Calculated properties

Crystal  Space group  Theory  Electron effective mass m* [mₑ]
Ba2LuO3F  P4/nmm, tetragonal  DFT-r2SCAN  0.67
Cu2CdGeS2Te2  Fmm2, orthorhombic  DFT-HSE06  0.13
ZnHfF6  Fm-3m  DFT-r2SCAN  0.59
MgBe5S2Te4  P3m1  DFT-PBEsol  0.40